First-principles data

ωB97M-V/SMD//B3LYP-D4 with no outer waters gives [Ru(C2H6NO)(H2O)4]2+ (solvent: water) (octahedral, doublet, ligand bound by 1 alcohol O and 1 amine N; ligand, in any protonation state: ethanolamine) a Wiberg bond order from Ru to the ligand's alcohol O of 0.81, a Wiberg bond order of the Ru–N(amine) bond of 0.48, a smallest Ru–O(water) Wiberg bond index (WBI) of 0.26 and a max. WBI(Ru–OH2) of 0.35.